First-principles data

Pt₃S₂Cl₂ (No. 71) by an optimally tuned hybrid (PBE-based) → tuned short-range Fock exchange fraction α 23.1 %, WF spread Ω for the orbital used to tune the hybrid 1.41 Å²